The band of the antisymmetric C-H stretch of CH3 bonded to C (2 modes per cell) at the reacting site after the step Si-H* + Si(nPr)Cl3 → Si-Si(nPr)Cl2* + HCl on Si(100)-(2×1)-H phase with all dimers doubly occupied as H–Si–Si–H (1.2 nm² cell) was studied in PBEsol (remark: not checked against measurements; the product may have lower forms; rough, from few k-points), where its IIR per cell (in-plane, x + y) equals 54 km/mol.
The band of the Si-O stretch of OH bonded to Si (mixed with the motion of the slab's own bonds; the higher in wavenumber of 2 such; one mode per cell) at the reacting site after the step O-H* + SiMe2(NMe2)2 → O-SiMe2(NMe2)* + HNMe2 on α-cristobalite SiO2(101) with 4.9 single silanols per nm² (1.6 nm² cell) was studied in rev-vdW-DF2 (remark: not checked against measurements; the product may have lower forms), where its absolute IR intensity A per cell (E-field perpendicular to the surface) equals 86 km/mol.